DFT results

When CoAuS2 (space group P63/mmc) is calculated with r2SCAN + SOC (remark: The undoped crystal's own electrons and holes change the coefficient by 10 μV/K or more up to 10¹⁹ per cm³ at 600 K and up to 10²⁰ at 900 K, and the second set's often at heavier doping and lower temperature too. Those values, of which some even have their sign reversed, hang on the gap, and on giving electrons and holes the same relaxation time. r2SCAN usually makes a gap too narrow. HSE06 gives these bands a gap of 1.17 eV), the undoped Seebeck coefficient (900 K) is -173 μV/K.
We ran r2SCAN with HSE06 band edges on V on Sr's site in Ba3SrO4 (space group Cmmm) (remark: further charges may be stable) and found that its transition level above valence band (+3/+2) is 2.30 eV, its transition level below conduction band (+3/+2) is 1.10 eV, its transition level above valence band (+2/0) is 3.02 eV and its transition level below conduction band (+2/0) is 0.38 eV.
We ran HSE06 on B on Ge's site in SrCa3Ge2 (space group Pmc21) (site 2a at 0 0.36 0.76) and found that its transition level above valence band (+1/0) is 0.04 eV, its transition level below conduction band (+1/0) is 0.78 eV, its transition level above valence band (0/-1) is 0.46 eV and its transition level below conduction band (0/-1) is 0.36 eV.
We ran r2SCAN on the 193Ir Mössbauer resonance in ZrIrB$_4$ (space group Pbam) and found that its quadrupole splitting (Ir) is 0.33 mm/s, its field gradient Vzz (Ir) is 2.08 ×10²¹ V/m² and its field gradient's asymmetry (Ir) is 0.45.
When NbCo5 (space group Cmmm) is calculated with r2SCAN + SOC, the magnetic anisotropy constant is 0.80 MJ/m³, the magnetic anisotropy energy is 0.070 meV per magnetic atom, the magnetic anisotropy field is 1.9 T, the magnetic hardness parameter is 0.93 and the bound on the energy product is 234 kJ/m³.
We ran r2SCAN on Ba$_2$NiPaS$_5$ (space group Cmc2$_1$) and found that its Neel temperature is 28 K.
When LaHfPt2Al (space group I-4m2) is calculated with r2SCAN, the field gradient Vzz (Hf) is 16.3 ×10²¹ V/m².
When NdAuAs₂ (space group Pnma, #62) is calculated with r2SCAN, the field gradient Vzz (Au) is 11.2 ×10²¹ V/m², the field gradient's asymmetry (Au) is 0.00, the quadrupole coupling size (Au) is 148 MHz and the highest NQR line (Au) is 74.2 MHz.
We ran r2SCAN + SOC on manganese dicyanamide (MnC₄N₆) and found that its magnetic anisotropy constant is 0.0097 MJ/m³ and its magnetic anisotropy energy is 0.010 meV per magnetic atom.
We ran r2SCAN on the 197Au Mössbauer resonance in Ca$_2$ScAu$_2$ (space group P4/mbm) and found that its quadrupole splitting (Au) is -0.79 mm/s, its field gradient Vzz (Au) is -7.39 ×10²¹ V/m² and its field gradient's asymmetry (Au) is 0.24.
We ran r2SCAN on W on Hf's site next to interstitial O in monoclinic HfO2 (space group P21/c) and found that its metastable transition level above valence band (+1/0) is 0.74 eV.
When Ni$_{0.71}$Ti$_{0.12}$Zr$_{0.05}$B$_{0.12}$ glass is calculated with r2SCAN (remark: a learned potential made the glass; the density missed its lab check), the mean coordination by solid-angle shells is 11.950 and the mean bond length by solid-angle shells is 2.49 Å.
When Hf on Mg's site in MgO (space group Fm-3m) (in the growth that favours it most) is calculated with r2SCAN with HSE06 band edges, the formation energy with Fermi level in mid gap is -0.84 eV.
We ran r2SCAN with HSE06 band edges on Nb$_\text{Ti}$ in SrTiN$_2$ (space group P4/nmm) (in the growth limit that most favours this defect) (remark: further charges may be stable) and found that its formation energy with Fermi level at valence band top (charge +1) is -1.84 eV and its formation energy with Fermi level at valence band top (charge 0) is 0.11 eV.
We ran r2SCAN on CaSc$_3$Fe (space group Pm$\bar{3}$m) and found that its mean spins by Hirshfeld partitioning (Fe) is 0.95 μB.
When single-layer Bi$_2$Te$_3$ contacted by Al(110) is calculated with r2SCAN+rVV10 with HSE06 band edges (remark: this method failed a lab check: a barrier's change between two contacts, against spectra), the electron barrier is -0.962 eV and the hole barrier is 1.40 eV.
When YAu2Zn2Ga2 (space group R-3m) is calculated with r2SCAN, the field gradient Vzz (Au) is 18.7 ×10²¹ V/m², the field gradient's asymmetry (Au) is 0.00, the quadrupole coupling size (Au) is 248 MHz and the highest NQR line (Au) is 124 MHz.
When Rb$_6$RhF$_{12}$ (space group P$\bar{1}$) is calculated with r2SCAN, the distance to the next valence band of its spin is 0.04 eV and the distance to the valence top of the other spin is 0.00 eV.
When HfFe$_4$Si$_2$ (space group Pnnm) is calculated with r2SCAN + SOC, the orbital moments (spins along a, Si) is -0.001 μB and the orbital moments (spins along b, Si) is -0.003 μB.
When Te$_\text{Pb}$ in rock-salt PbTe (space group Fm$\bar{3}$m) is calculated with HSE06 (remark: further charges may be stable), the transition level above valence band (+2/+1) is 0.50 eV, the transition level below conduction band (+2/+1) is 0.65 eV, the transition level above valence band (+1/0) is 0.52 eV, the transition level below conduction band (+1/0) is 0.63 eV, the transition level above valence band (0/-2) is 0.55 eV and the transition level below conduction band (0/-2) is 0.60 eV.
We ran r2SCAN+rVV10 with HSE06 band edges on Pbcn Mo2C(010) on R-3c Ga2O3(10-11) (remark: this method failed a lab check: a barrier's change between two metals on one substrate) and found that its electron barrier is 0.89 eV and its hole barrier is 3.74 eV.
We ran r2SCAN + SOC on BaZnSn (space group P63/mmc) (remark: The undoped crystal's own electrons and holes change the coefficient by 10 μV/K or more up to 10²⁰ per cm³ at 300 K, up to 10²⁰ at 600 K and up to 10²¹ at 900 K, and the second set's often at heavier doping and lower temperature too. Those values, of which some even have their sign reversed, hang on the overlap, and on giving electrons and holes the same relaxation time. r2SCAN can close a real gap) and found that its undoped Seebeck coefficient (300 K) is -6 μV/K, its undoped Seebeck coefficient (600 K) is -9 μV/K and its undoped Seebeck coefficient (900 K) is -9 μV/K.
We ran r2SCAN with HSE06 band edges on At$_\text{Ge}$ in GeAt$_4$O$_{12}$ (space group P$\bar{1}$) (host decomposition products as atomic reservoirs) (remark: further charges may be stable) and found that its formation energy with Fermi level in mid gap is 0.47 eV.
We ran r2SCAN + SOC on Fe$_2$As$_3$S (space group Pm) and found that its magnetic anisotropy constant is 0.038 MJ/m³ and its magnetic anisotropy energy is 0.011 meV per magnetic atom.
We ran r2SCAN on Cu$_2$HgSnTeS$_3$ (space group Cm) and found that its field gradient Vzz (Hg) is -3.37 ×10²¹ V/m² and its field gradient's asymmetry (Hg) is 0.45.
When Y2Pd5Au (space group I4/mmm) is calculated with r2SCAN, the field gradient Vzz (Au) is -18.8 ×10²¹ V/m², the field gradient's asymmetry (Au) is 0.00, the quadrupole coupling size (Au) is 248 MHz and the highest NQR line (Au) is 124 MHz.
We ran r2SCAN+rVV10 on ordered MgSe$_{0.75}$S$_{0.25}$ (space group R3m) and found that its rms displacement along one axis at 0 K (Mg) is 0.060 Å, its rms displacement along one axis at 0 K (Se) is 0.047 Å and its rms displacement along one axis at 0 K (S) is 0.055 Å.
When the 193Ir Mössbauer resonance in Zr$_4$IrCu$_3$ (space group R$\bar{3}$m) is calculated with r2SCAN, the quadrupole splitting (Ir) is 0.35 mm/s, the field gradient Vzz (Ir) is 2.29 ×10²¹ V/m² and the field gradient's asymmetry (Ir) is 0.00.
When MnRhO$_4$ (space group Cmmm) is calculated with HSE06, the calculated band gap is 0.45 eV.
When ordered WTe$_{0.5}$Se$_{0.5}$S (space group P3m1) is calculated with r2SCAN+rVV10, the calculated band gap with spin-orbit coupling is 0.00 eV.
We ran r2SCAN on Co$_2$Rh$_5$Pt$_2$ (space group C2/m) and found that its field gradient Vzz (Pt) is -2.81 ×10²¹ V/m² and its field gradient's asymmetry (Pt) is 0.02.
We ran r2SCAN+rVV10 on the 193Ir Mössbauer spectrum of C7H19Cl2IrOP2 (space group Pc) and found that its quadrupole splitting (Ir) is -4.07 mm/s, its field gradient Vzz (Ir) is -25.8 ×10²¹ V/m² and its field gradient's asymmetry (Ir) is 0.35.